Calculated properties

## Ba2HfSe2S2 in I4/mmm, F on S's site
r2SCAN+rVV10 with HSE06 band edges results
(0/+) donor level above the valence band: 1.40 eV
(0/+) donor level below the conduction band: 0.01 eV

## Cu6TaNbSe8 in F-43m, Mg on Cu's site
DFT-HSE06 results
remark: further charges may be stable
(0/+) donor level above the valence band: 1.48 eV
(0/+) donor level below the conduction band: 0.82 eV